formula  symmetry  method  E_f [eV per atom]
Hf4PdAl  I422  mBEEF  -0.4